## hexagonal SrIn2P2(0001)/cubic CaO(100) junction
r²SCAN+rVV10 results
work of separation (WoS): 0.673 J m⁻²
minimum distance across the interface d_min: 2.21 Å
interface dipole (ID): 2.56 eV